Simulation summary

* Ba2Nb3O10Rb (Cmcm, orthorhombic): DFT (r2SCAN) net spin moment 0.0 Bohr magnetons per atom
* Cl7O8Ta5 (Cmmm, orthorhombic): DFT (r2SCAN) net spin moment 0.0 Bohr magnetons per atom
* Co3Fe4Ni (R-3m, rhombohedral): DFT (r2SCAN) net spin moment 2.2 Bohr magnetons per atom
* Ir2LiTa (Fm-3m, cubic): DFT (r2SCAN) net spin moment 0.0 Bohr magnetons per atom